[DFT-PBEsol] HfZr2NbO8 [P-4m2], -1.5% biaxial strain in the (110) plane: strain normal to the (110) plane = 0.737 %
[DFT-PBEsol] Ti7PdSi8 [Pm]: mean distance from the Pd site to its 6 nearest neighbours = 2.569 Å
[rev-vdW-DF2] VReSe4 [P-6m2], on the lattice of MoReSe4: calculated band gap = 0.00 eV
[DFT-r2SCAN] Rb2Na4Ni2O5 [P4_2/mnm]: net magnetic moment = 0.00 μB per atom
[SevenNet-0 (machine-learned potential)] Sr2HfTiO6 [Amm2], -1% biaxial strain in the (001) plane: volume = 13.3 Å³ per atom
[EAM (force field)] Fe2Pt3Pd3 [P4mm], +2.4% biaxial strain in the (001) plane, other dimensions held: energy relative to the unstrained cell = 22.86 meV/atom, mean in-plane stress, positive in tension = 10.36 GPa
[PET-OMAD-S (machine-learned potential)] HfReSe4 [P2/m] (remark: doubtful: it includes the strain energy of another functional's geometry): formation energy = -0.65 eV per atom
[DFT-PBEsol] NiAs-type nickel(II) telluride [P6_3/mmc], -1% uniaxial strain along [0001]: density of states within about 0.2 eV of the Fermi level = 0.599 states/eV per atom, energy relative to the unstrained cell = 0.755 meV/atom, uniaxial stress, positive in tension = -1.309 GPa